Simulation summary

We ran r²SCAN ΔSCF on Sb on B's site in cubic BAs [F-43m] (charge +2, atom: B with 4 As at 2.05 to 2.08 Å, 3.5 Å from the defect) (remark: such values missed their lab check, which had only other elements) and found that its ΔEB(B 1s) relative to the perfect crystal is 0.87 eV, its initial-state component of the boron 1s XPS chemical shift, referenced to the defect-free host is 0.90 eV and its screening contribution to the B 1s binding-energy shift with respect to the pristine crystal is -0.03 eV. When B on N's site in h-BN [P63/mmc] (at the measured lattice, charge -2, atom: B with 4 B at 1.59 to 1.87 Å, part of the defect) is calculated with HSE06 ΔSCF on r²SCAN geometries (remark: such values missed their lab check, which had only other elements), the ΔEB(B 1s) relative to the perfect crystal is -8.86 eV.